cerium phosphide CeP2 (space group P21/c), (010) surface plane, 6.2 Å film; PBEsol; avg. NN distance rNN: 2.378 Å; distance between the top and bottom atomic planes of the slab: 4.465 Å; smallest interatomic separation: 2.175 Å
titanium nickel silicide Ti3Ni4Si4 (space group C2/m), Hf substituting for Ti (6-fold site), 1 in 9; PBEsol; substitution energy: -0.40 eV
B3N2P (space group C222), neutral N vacancy (site 3 of 3), 24-atom cell, from the pure elements; LDA (remark: doubtful: it includes the strain energy of another functional's geometry); formation enthalpy: 4.96 eV
Hf2ZnIn (space group P4/mmm), (110) surface, 10.7 Å film; PBEsol; electronic density of states near the Fermi level (within about 0.2 eV): 1.065 states/eV per atom
C54 TiGe2 (space group Fddd); HSE06; electronic density of states near the Fermi level (within about 0.2 eV): 0.263 states/eV per atom
intermetallic MgYAuCu, (110) film, about 7 Å thick; PBEsol (remark: doubtful); electronic density of states near the Fermi level (within about 0.2 eV): 0.530 states/eV per atom
tantalum selenide TaSe4 (space group P4/mcc), (110) surface plane, 12.5 Å film; GAM; electronic density of states near the Fermi level (within about 0.2 eV): 0.238 states/eV per atom
cobalt osmium fluoride CoOsF6 (space group R-3); r2SCAN+rVV10; largest single-site spin moment (m_max): 2.710 μB
intermetallic AgCu5Zn4 (space group P4/mmm), (101) surface plane, 8.6 Å film; PBEsol (remark: doubtful: the k-mesh, or the interpolation on it, may be too coarse); electronic density of states near the Fermi level (within about 0.2 eV): 0.321 states/eV per atom
intermetallic YPd2Sn2 (space group P4/nmm), (100) surface plane, 4.4 Å film; SG4; surface energy γ: 1.02 J m-2
intermetallic Ta2CuAl5 (space group P4/mmm); r2SCAN; lattice parameter along the a axis: 3.805 Å; length of lattice vector c: 8.545 Å
SnB2O3F2 (space group P31m), Al substituting for Sn, 1 in 8; vdW-DF; calculated HOMO-LUMO energy gap ΔEHL: 2.078 eV
alpha-VIr (space group Cmmm); MS1; electronic density of states near the Fermi level (within about 0.2 eV): 0.470 states/eV per atom; mean Fermi velocity ⟨vF⟩: 2.992 10⁵ m/s
gold indium antimonide Au3In5Sb (space group Imm2), (100) surface plane, 9.3 Å film; PBEsol; electronic density of states near the Fermi level (within about 0.2 eV): 0.416 states/eV per atom
intermetallic Sr2Ga3 (space group Fdd2), (100) surface plane, 13.0 Å film; HSE06; calculated band gap: 0.00 eV
intermetallic Ti2VSn (space group P4/mmm), (110) surface plane, 9.3 Å film; PET-OMat-S (machine-learned potential); surface energy γ: 1.46 J m-2